DFT results

r²SCAN gives an O atom (bonded to 2 Ga and 1 Zn; 2.72 Å from the defect) at an O vacancy holding one H (charge -1; as H on metal; the missing O was bonded to 1 Ga and 2 Zn; nearest metals Ga at 1.8 Å, Zn at 1.9 Å, Zn at 2.5 Å, Ga at 2.9 Å and Zn at 3.4 Å) in amorphous indium gallium zinc oxide with an atomic ratio of In:Ga:Zn = 1:3:6 (remark: such values missed their lab check; a learned potential made the glass; it may ionize in a larger cell; metals trap two of the electrons, and in HSE06 such forms are almost never as stable as charge +1) a C_Q(¹⁷O) of 4.18 MHz and an asymmetry parameter of the nuclear quadrupole interaction of 0.25.
HISS predicts that substitutional hydrogen on an oxygen site (H_O) in amorphous SnO2 (Fermi level at the CB minimum, reservoirs ½O2 and ½H2) (remark: a learned potential made the glass; not checked against measurements; some of its traps are shallow in r2SCAN, and may ionise in a larger cell; at some sites another trap is over 1 eV lower) has a site-to-site standard deviation of the formation energy in charge state -1 of 0.96 eV.
HSE06 ΔSCF gives an Al atom (bonded to 1 O at 1.79 Å, 1 C at 1.99 Å and 2 Al at 2.57 to 2.59 Å; 1.2 Å from the defect's centre; 1.2 Å into the amorphous Al2O3 from the interface at the C face (000-1) of 4H-SiC) at an O vacancy (charge -1; spin moment 1 μB; 1.8 Å into the amorphous Al2O3 from the interface at the C face (000-1) of 4H-SiC) in a stack of Al2O3 layer on the 4H-SiC(0001) surface (remark: atoms' shifts narrowly missed their lab check; one small model of the interface; the mean of any spin-split line; the frozen core made Al's shifts 12% off in test molecules) an Al 2p binding energy shift with respect to the same atom without the defect of -1.90 eV.
BEEF-vdW on rescaled rev-vdW-DF2 geometries gives F in-diffusion at the N-terminated ε-TaN(10-11) surface (1.2 × 10¹⁴ F atoms/cm², migration from the most favorable site no deeper than 2.15 Å to the most favorable one 2.15–4.3 Å deep) (remark: not checked against measurements; metastable, as a structure with a displaced host atom lies lower; the saddle leads to a state with a displaced host atom; not the effective barrier, as the route passes a lower minimum that would trap the atom) an energy of the saddle point relative to the starting site, without zero-point energy of 2.08 eV.
harmonic transition-state theory on optB88-vdW//rev-vdW-DF2 gives the dissociation step *Mo(CO)6 → *Mo(CO)5 + *CO on H/Mo(321) with 10.8 H atoms per nm² already on the surface (slab area 1.67 × 10⁻¹⁴ cm² per cell) (remark: the same calculation in rev-vdW-DF2 missed its lab check on clean surfaces' barriers; the saddle has no imaginary mode on a rigid slab; may be too fast, as any rise to the separated fragments isn't counted) a base-10 logarithm of the reaction probability per incident gas molecule at 300 °C, if not blocked by the layer of 0.0.
r²SCAN+rVV10 gives an isolated slab with 6 metal-atom layers built from bulk P21/c Hf0.5Zr0.5O2 in the (-111) orientation (planes alternating Hf and Zr, 2×1 in-plane supercell, unpassivated, 2 La substituting Hf plus 1 O vacancy per 88 Å² surface cell, dopants mid-film) (remark: not checked against measurements; the k-mesh can miss a band edge) an ionisation energy I measured to the upper of the slab's two vacuum levels of 6.89 eV, an ionisation energy on the lower-vacuum-level side of 6.56 eV, an electron affinity (E_vac − E_C), higher-E_vac face of 3.09 eV, an electron affinity (EA) on the lower-vacuum-level side of 2.76 eV and a calculated band gap (counting any surface states) of 3.80 eV.
r²SCAN molecular dynamics gives the recoil ejection of O from the surface of pristine Al(111) after an uptake of 4.8 O atoms nm⁻² (0.83 nm² slab at 0 K, O launched at 9.763 eV along the outward normal from 0.01 Å below the top atom, 3 bonds to substrate Al, single run) a magnetization integrated over the atomic spheres of the O at 60.09 fs of 1.25 μ_B, a magnetization integrated over the atomic spheres of the O at 76.22 fs of 1.30 μ_B, a magnetization integrated over the atomic spheres of the O at 94.17 fs of 1.34 μ_B and a magnetization integrated over the atomic spheres of the O at 115.17 fs of 1.36 μ_B.
r²SCAN+rVV10 gives the reaction Si-O + CH3OH → Si-OCH3 + H-O of one molecule with one Si-O bond in OSG (SiCOH) with one methyl group per Si atom (modeled as Si22C22O33H66) (in the TS for cleavage of one 1.63 Å bond selected for a low saddle-point energy, between the attacked Si (bonded to 3 O, 1 C) and the leaving O (bonded to 2 Si, bond angle 132°)) (remark: the glass is a bond-switching model; the highest of 2 saddles) a Bader charge on Si at the site of attack of 3.15 e, a Bader charge on the leaving O atom of -1.55 e, a partial charge (Bader) on the molecule's O of -1.32 e and a net Bader charge on the transferring H of 0.67 e.
r²SCAN+rVV10//rev-vdW-DF2 gives the surface reaction Ru(acac)3(ads) → Ru(acac)2(ads) + acac(ads) on Ru(0001) at an initial Si coverage of 12.6 nm⁻² (1.59 nm² cell, acac: acetylacetonate) (remark: the same calculation in rev-vdW-DF2 missed its lab check on clean surfaces' barriers; the surface itself rearranges; an adsorbed state may be short-lived; the layer has a lower arrangement that the search missed; the search may have missed a lower arrangement of the layer; the path may rise further; only an estimate, as no saddle converged) an E_TS − E_IS, with the adsorbed reactant as initial state of 0.64 eV.
HSE predicts that a defect pair of substitutional As and a H interstitial defect in germanium (at the measured lattice, charge 0, C3v symmetry, local vibrational mode: the 2nd highest of 2, a bend or wag of H across its bond to Ge, 2-fold degenerate) (remark: the cell may be too small) has a harmonic mode frequency ω (64-site supercell, Brillouin zone sampled at one point) of 792 cm⁻¹.
RPBE//rev-vdW-DF2 gives the reaction IrF* → Ir* + F* on Si-terminated IrSi(011) (axes b < a < c) precovered with 5.1 F per nm² (slab area 1.57 × 10⁻¹⁴ cm² per cell) (remark: the surface itself rearranges; the clean surface's value is doubtful) a ΔE_TS relative to the clean surface (gas-phase reference for both) of 0.54 eV.
r²SCAN gives mode I cleavage on (10-10) in AlTi2C (space group P63/mmc) (MAX-phase structure, a corrugated cut whose sides interlock by 0.88 Å, with Al outermost on both sides) a longitudinal modulus along the plane normal of 324 GPa.
PBE0-D3(BJ)//ωB97X-D3(BJ) predicts that gaseous TiF3(NH3) (name: amminetrifluorotitanium) (remark: not checked against measurements; a ground state's spin is unsure; this method's vertical and adiabatic electronic energies are in an impossible order, so at least one is poor) has an adiabatic electron affinity (anion is a weakly bound complex of fragments) of 0.14 eV.
r²SCAN gives an O-site vacancy near the SiO2 (nitrided)/SiC (4H, polar faces) interface (2.1 Å into the amorphous SiO2 from interface 1, the Si face, (0001), of 4H-SiC against nitrided SiO2, total charge 0, reaction: Si-Si + HF → Si-F + H-Si) (remark: one path at one site in one model; an end point may not be fully relaxed; only H's modes are counted; not checked against measurements) a zero-point energy of the transition state minus that of the reactant state, with hydrogen of -0.150 eV, a zero-point vibrational energy (ZPVE) correction to the forward barrier height, deuterium case of -0.106 eV, a zero-point energy correction to the reverse barrier for hydrogen of -0.107 eV, a zero-point contribution to the barrier of the back reaction with deuterium of -0.076 eV, a zero-point vibrational energy (ZPVE) correction to the energy of reaction, with H of -0.043 eV and a ZPE correction to the reaction energy (D) of -0.031 eV.
GGA-PBEsol predicts that niobium trialuminide (space group I4/mmm) (D022, uniaxial [100] tension under a fixed hydrostatic pressure of 4 GPa, all other stress components relaxed, stress and strain taken as increments from the hydrostatic state) (remark: not checked against measurements; in r2SCAN an instability sets in before the peak) has an ideal strength in tension (first peak of the true stress vs. strain curve) of 23.6 GPa and an engineering tensile strain at peak stress of 14.4 %.
HSE06 on r²SCAN geometries gives a Zn atom (bonded to 4 O; 2.37 Å from the defect) at interstitial H (charge -1; as a hydroxyl; nearest metals Zn at 2.3 Å, Zn at 2.4 Å, Zn at 2.6 Å, Ga at 2.6 Å and Zn at 2.6 Å) in non-crystalline Ga-Zn oxide of metal composition Ga:Zn = 1:5 (remark: such values missed their lab check; a learned potential made the glass; metals trap two of the electrons, and in HSE06 such forms are almost never as stable as charge +1; includes a lasting rearrangement of the glass) a nuclear quadrupole coupling constant C_Q of ⁶⁷Zn of 16.4 MHz.
r²SCAN gives Os at the Ga position in gallium arsenide (q = +1) (remark: such values missed their lab check, which had only other elements; one k-point can split like atoms by about 0.3 eV) a Ga 2p core-electron binding energy shift ΔCEBE referenced to defect-free bulk (initial-state model, mean of 12 atoms at a distance of 4.0 Å from the defect centre) of 0.21 eV.
ωB97X-D3(BJ) gives the gas-phase ligand exchange AlH(CH3CH(CH3)O)(CH3) + BH3 → AlH2(CH3CH(CH3)O) + BH2CH3 a ΔS_r(T = 298 K, P = 1 bar) of 18.3 J/(mol K) and a ZPE contribution to the enthalpy of reaction of 2.0 kJ/mol.
DD-PBE0 on HSE06 geometries gives Ta at the Ga position in gallium nitride (charge +1, spin 1/2, about Cs symmetry, nucleus: Ga with 4 N at 1.92 to 1.96 Å, 3.27 Å from the atom with the most spin, mean of 2 alike) a nuclear quadrupole coupling constant (NQCC) of gallium-69 of 11.8 MHz and a spin-up minus spin-down electron count in the atom's Voronoi cell of 0.014 electrons.
r²SCAN+rVV10 predicts that a single Zn adatom on α-quartz SiO2(0001) with 9.7 geminal silanols per nm² (remark: the adatom is only metastable, as it can react with the surface) has a d_min(adatom–H) at the lowest-energy adsorption site of 3.32 Å, a height above the topmost atom of the clean surface at the most stable adsorption site of 2.25 Å, a Bader charge in the ground-state adsorption site of 0.04 e and an absolute Hirshfeld spin moment of the adatom at its most stable site of 0.00 μ_B.
PBEsol on r²SCAN geometries predicts that a Ti interstitial defect in trinickel silicide (space group Pm-3m) (remark: not checked against measurements; it pushes an atom of Ni off its site) has a solution energy of Ti relative to bulk Ti of 3.17 eV.
transition-state theory with Eckart tunneling on ωB97M-V//ωB97X-D3(BJ) predicts that the gas-phase conversion of Mo(CH3O)Cl4 to Mo(CH3O)2Cl3 via protonolysis by CH3OH with release of HCl (remark: this method missed its lab check on rates; overstated, as the saddle lies below the reactants) has a base-10 logarithm of the high-pressure-limit probability of reaction per collision at 100 °C of -4.3, a base-10 logarithm of the high-pressure-limit probability of reaction per collision at 200 °C of -4.6, a base-10 logarithm of the high-pressure-limit probability of reaction per collision at 300 °C of -4.8 and a base-10 logarithm of the high-pressure-limit probability of reaction per collision at 400 °C of -4.9.
ωB97M-V//ωB97X-D3(BJ) gives the gas-phase dissociation Y(allyl)3⁻ → Y(allyl)2 + allyl⁻ (remark: not checked against measurements) a dissociation energy at 0 K of 3.01 eV.
r²SCAN gives a defect pair of Ga at the In position and W at the In position in bixbyite indium oxide (charge state +3, at the In site coordinated by 6 O at 2.13–2.23 Å) (remark: such values missed their lab check) an initial-state O 1s core-level binding energy shift relative to the pristine crystal for an atom 2.9 Å from the defect center of 1.96 eV, an initial-state O 1s core-level binding energy shift relative to the pristine crystal for an atom 3.3 Å from the defect center of 0.92 eV, an initial-state O 1s core-level binding energy shift relative to the pristine crystal for an atom 3.5 Å from the defect center of 1.90 eV and an initial-state O 1s core-level binding energy shift relative to the pristine crystal for an atom 3.7 Å from the defect center of 0.83 eV.
rev-vdW-DF2 predicts that Zr in place of one Rh atom 3.7 Å below the Rh(100) surface has a vertical position of Zr above the clean surface's outermost atoms of -3.72 Å, a Zr displacement from the ideal lattice site of 0.02 Å, a d_min(Zr–Rh) of 2.73 Å, a Bader effective charge of Zr of 1.56 e and a max. host atom displacement of 0.11 Å.
PBEsol on r²SCAN geometries predicts that Bi on P's site in MoP (space group P-6m2) (rich limits set by the pure elements or spontaneous vacancies, ignoring other compounds) (remark: not checked against measurements) has a dissolution energy of Bi from bulk Bi (Mo-rich) of 3.12 eV and a dissolution energy of Bi from bulk Bi (P-rich) of 4.65 eV.
r²SCAN+rVV10 gives the etch reaction CuO(s) + 2 HCl(g) + 2 PMe3(g) → CuCl2(PMe3)2(g) + H2O(g) of bulk crystalline CuO (space group P21/c) (remark: r2SCAN+rVV10 distorts this crystal's cell) an overall ΔE per removed atom of -2.43 eV.
HSE gives Nb on Zr's site next to Sc on Zr's site in monoclinic ZrO2 (space group P21/c) (in its lowest form at each charge) (remark: not checked against measurements) a change in defect formation energy at -1.5% volumetric strain under hydrostatic deformation, charge state 0 of -84 meV, a change in defect formation energy at +1.5% volumetric strain under hydrostatic deformation, charge state 0 of 80 meV, a change in defect formation energy at -2% biaxial strain in the (001) plane for charge state 0 of -190 meV, a change in defect formation energy at +2% biaxial strain in the (001) plane for charge state 0 of 145 meV, a ΔE_f (q = 0) at -1% strain under uniaxial stress along [100] of -25 meV and a ΔE_f (q = 0) at +1% strain under uniaxial stress along [100] of 26 meV.
DD-PBE0 on HSE06 geometries gives Hf on Al's site next to Hf on Al's site in wurtzite AlN (space group P63mc) (charge -1, spin 1/2, about Cs symmetry, nucleus: Al with 4 N at 1.83 to 1.91 Å, 3.01 Å from the atom with the most spin) a ²⁷Al quadrupolar coupling constant of -2.76 MHz and a spin-up minus spin-down electron count in the atom's Voronoi cell of 0.044 electrons.
B3LYP-D4/C-PCM gives the first intermediate in the aqueous cleavage of the Si-O bond of SiF3-OSi(NH2)3 (a cluster model of silicon oxynitride) by H3PO4 (3 further explicit waters, etchant at 1 mol/L, associative path; at this point: adduct) a d(Si–O) for the bond to the leaving group of 1.649 Å.
HSE predicts that an O vacancy with 2 La in place of 2 Hf beside it near the interface of orthorhombic HfO2(100) on amorphous SiO2 (in o-HfO2, 0.7 Å away from interface 1) (remark: one site in one model) has a spin-only total magnetic moment of the supercell, charge state -2 of 0.00 μ_B.
HSE06 on r²SCAN+rVV10 geometries gives monoclinic (P21/c) HfO2 with Sc on 6.25% of the cation sites and compensating vacancies on 1.56% of the O sites (clamped to the polar phase's (001) plane at +1% biaxial strain, in its own lowest orientation, one quasi-random Hf30Sc2O63 cell) (remark: not checked against measurements) an energy of the highest filled state with respect to the polar Pca2_1 film's, with the anions as the alignment reference of -0.04 eV and a conduction-band-minimum shift from the polar Pca21 film's value, anion-aligned of 0.15 eV.